formula, space group, system, method, remark, result
"fluorinated m-ZrO₂(1̄11), F areal density 18.0 × 10¹⁴ cm⁻²", -, "ligand transfer F* + TiCl4 → Cl* + TiFCl3, which hands Cl to a top Zr atom (originally bonded to 5 F and 3 O; already with 2 Cl in place of as many F), 1.33 nm² cell", HSE06-D3(BJ)//r²SCAN+rVV10, "not checked against measurements; other bonds change too; the starting surface has a lower form; the surface is metastable, as it has a lower form", energy of adsorption before the reaction step (negative if bound) -1.33 eV
bare Pd(111), -, "C atom (in C5MoO5; bonded to O and Mo) of reacted Mo(CO)6 (split into C5MoO5 (on Pd) and CO (on Pd)), coverage 0.95 per nm²", r²SCAN+rVV10, other products may be lower, C–O bond length 1.14 Å; C–Mo bond length 2.02 Å; vertical offset Δz from the highest non-H atom of the pre-adsorption surface 4.1 Å
an extra Be atom in fluorosilicate glass (SiOF) with 7% F, -, mean over cells' lowest sites, DD-PBE0 on r²SCAN geometries, not checked against measurements; the glass is a bond-switching model, (2+/0) transition level above the valence band 5.81 eV
bare Rh(111), -, "band of the in-plane vibration of H bonded to three Rh (the higher in wavenumber of 2 such; one mode per cell) at the reacting site before the step OMe* + H* → MeOH (earlier: MeOH dissociates at a bond to H), 1.0 nm² cell", rev-vdW-DF2, such values missed their lab check in r2SCAN+rVV10, harmonic normal-mode frequency 807 cm-1
amorphous indium zinc oxide with an atomic In:Zn ratio of 1:2, -, "O atom (bonded to 1 In and 3 Zn; 3.26 Å from the defect) at an O vacancy (charge 0; the missing O was bonded to 2 In and 1 Zn; nearest metals Zn at 1.6 Å, In at 1.7 Å, In at 1.8 Å, In at 3.3 Å and Zn at 3.6 Å)", r2SCAN, such values missed their lab check; a learned potential made the glass, ¹⁷O quadrupole coupling C_Q (eQV_zz/h) -2.91 MHz; EFG asymmetry parameter η 0.54
gas-phase protolysis Si(CH3)3(N(CH3)2) + CH3CH2OH → Si(CH3)2(N(CH3)2)(OCH2CH3) + CH4, -, -, transition-state theory with Eckart tunneling on r²SCAN-D4//ωB97X-D3(BJ), the same calculation in ωB97M-V missed its lab check on rates, decadic logarithm of the reaction rate constant in cm³ per molecule per second at 100 °C in the high-pressure limit -38.6; decadic logarithm of the reaction rate constant in cm³ per molecule per second at 200 °C in the high-pressure limit -33.8; decadic logarithm of the reaction rate constant in cm³ per molecule per second at 300 °C in the high-pressure limit -30.7; decadic logarithm of the reaction rate constant in cm³ per molecule per second at 400 °C in the high-pressure limit -28.4
polar orthorhombic (Pca21) ZrO₂ with Sn on 6.25% of the cation sites, -, "clamped to the polar phase's (001) plane at -2% biaxial strain, in its own lowest orientation, one quasi-random Zr30Sn2O64 cell", LDA, not checked against measurements, ΔE vs. polar Pca21 film -22.9 meV per formula unit
gas-phase formation of Nb(NH₂)₂Cl₃ and HCl from Nb(NH₂)Cl₄ and NH₃ by protonolysis, -, -, r²SCAN-D4//ωB97X-D3(BJ), the same calculation in ωB97M-V missed its lab check on activation energies; the saddle lies below the separated products; a lower saddle may exist, activation enthalpy at 298 K relative to the separated reactants on the singlet surface 45.0 kJ mol⁻¹
amorphous indium zinc oxide with an atomic In:Zn ratio of 1:3, -, "O atom (bonded to 4 Zn; 3.91 Å from the defect) at an O vacancy (charge 0; the missing O was bonded to 4 Zn; nearest metals Zn at 1.6 Å, Zn at 1.8 Å, Zn at 1.9 Å, Zn at 2.1 Å and Zn at 3.5 Å)", r2SCAN, not checked against measurements; a learned potential made the glass; with the core hole its sign may differ, "initial-state O 1s core-level shift (CLS) from the mean O binding energy in the defect-free film 0.10 eV; ΔE_B(O 1s, initial state) with respect to the same site in the defect-free cell 0.09 eV"
"aqueous conversion of [Fe(H3SiO4)2(H2O)4] (octahedral, quintet, ligand bound by 2 O, protonated at O ×6) to [Fe(H3SiO4)2(H2O)3] (trigonal bipyramidal, quintet, ligand bound by 2 O, protonated at O ×6)", -, "balanced by liquid water; ligand, in any protonation state: silicate", r²SCAN-D4/SMD//B3LYP-D4 with no outer waters, not checked against measurements, ΔG° at 25 °C -5.2 kJ mol⁻¹
gaseous VOBr3, -, name: tribromooxovanadium, G0W0@ωB97X-D3(BJ)//ωB97X-D3(BJ), not checked against measurements, "electron binding energy of occupied level 1, numbered downward from the highest with degenerate levels taken together 10.8 eV; electron binding energy of occupied level 2, numbered downward from the highest with degenerate levels taken together 11.1 eV; electron binding energy of occupied level 3, numbered downward from the highest with degenerate levels taken together 11.8 eV; electron binding energy of occupied level 4, numbered downward from the highest with degenerate levels taken together 12.1 eV; electron binding energy of occupied level 5, numbered downward from the highest with degenerate levels taken together 12.7 eV; electron binding energy of occupied level 6, numbered downward from the highest with degenerate levels taken together 13.2 eV"
amorphous SiO2 with 4.1 OH per nm², -, "reaction O-H* + (O)2Ta(NMe2)3* → (O)3Ta(NMe2)2* + HNMe2 (later ligand exchange; following O-H* + Ta(NMe2)5 → O-Ta(NMe2)4* + HNMe2 and then O-H* + O-Ta(NMe2)4* → (O)2Ta(NMe2)3* + HNMe2; the grafted Ta is bonded to two O of the surface), 1.45 nm² cell", RPBE//r²SCAN+rVV10, r2SCAN+rVV10 missed its lab check on barriers; a higher saddle may lie on the way; one patch of a glass that a learned potential made, energy barrier 0.62 eV; reverse barrier from the adsorbed products 0.87 eV; maximum rise in energy from any state to a later one on the full reaction and desorption profile 0.62 eV
dissociation of adsorbed HCHO into adsorbed CH₂ and O on F-precovered Mo(110) (10.7 F atoms per nm²), -, 1.12 nm² cell, r²SCAN+rVV10//rev-vdW-DF2, "the same calculation in rev-vdW-DF2 missed its lab check on clean surfaces' barriers; the layer has a lower arrangement that the search missed; the layer rearranges into a higher form than its reference, and a lower one may exist; any barrier to entering the layer is left out", apparent activation energy relative to the gas-phase reactant -1.76 eV
diamond cubic Si, Fd3̄m, "substitutional Br atom (Br_Si), charge +2, 1 unpaired electron", HSE06, "from a small supercell, whose images affect the defect strongly; rough, as an atom is too loosely held to be harmonic", smallest eigenvalue of the on-site force-constant matrix of Br 1.6 eV/Å²; on-site force constant of Br along the intermediate principal axis 1.6 eV/Å²; largest eigenvalue of the on-site force-constant matrix of Br 2.6 eV/Å²
Mo at the coincidence interface of Ru(0001) with TiN(001), -, "one solute atom per 1.01 nm², matched at 16:11 surface cells, rotated by 4.3°, TiN strained by 3.1% and -0.2%", PBEsol, "the same calculation in r2SCAN missed its lab check; an idealized interface, with no sites tried inside the TiN", "free-surface minus interface segregation energy per solute atom (Rice-Wang, negative = embrittling), with the solute on the TiN fracture surface 4.72 eV"
ZrSiO4, I41/amd, "La on Zr's site, net spin 1 μB at charge 0 and 0 μB at charge -1", HISS, such values missed their lab check, "energy released on relaxing charge state 0 from the equilibrium geometry of charge state -1 to its own 1.01 eV; HR factor, q = 0, starting at the q = -1 geometry 24; effective phonon frequency ħΩ for charge state 0 in the 0/-1 configuration coordinate diagram 34 meV; energy released on relaxing charge state -1 from the equilibrium geometry of charge state 0 to its own 1.82 eV; HR factor, q = -1, starting at the q = 0 geometry 44; effective phonon frequency ħΩ for charge state -1 in the 0/-1 configuration coordinate diagram 37 meV"